First-principles data

With r2SCAN-D4/SMD//B3LYP-D4 with no outer waters, we obtain for the aqueous binding of C3H5NO2S²⁻ to [Co(H2O)6]²⁺ yielding [Co(C3H5NO2S)(H2O)3] + 3 H2O (ligand, in any protonation state: L-cysteinate) (remark: the same calculation in ωB97M-V/SMD missed its lab check; the method's mean absolute error on like measurements is 8.8 log units) a log10 of the association constant at 25 °C of 28.7.
With PBE0-D3(BJ)/SMD//B3LYP-D4 with no outer waters, we obtain for the aqueous equilibrium [Ni(H2O)6]²⁺ + NO2⁻ ⇌ [Ni(NO2)(H2O)4]⁺ + 2 H2O (ligand, in any protonation state: nitrite) (remark: the same calculation in ωB97M-V/SMD missed its lab check; the method's mean absolute error on like measurements is 8.8 log units) a log10 of the association constant at 25 °C of 4.8.
Calculations on [Fe(H2O)6]³⁺(aq) + C4H4O6²⁻(aq) ⇌ [Fe(C4H4O6)(H2O)4]⁺(aq) + 2 H2O (ligand, in any protonation state: L-tartrate) with ωB97M-V/SMD//B3LYP-D4 with 12 explicit outer waters (remark: this method missed its lab check; the method's mean absolute error on like measurements is 1.8 log units) yield a log10 of the association constant at 25 °C of 7.9 and a Δ_rG⦵(25 °C) of -45.0 kJ mol⁻¹.
Calculations on the aqueous equilibrium [SnCl3]⁻ + Cl⁻ ⇌ [SnCl4]²⁻ with LC-ωPBE-D3(BJ)/SMD//B3LYP-D4 with no outer waters (remark: the same calculation in ωB97M-V/SMD missed its lab check; the method's mean absolute error on like measurements is 8.8 log units) yield a log10 of the association constant at 25 °C of -2.9.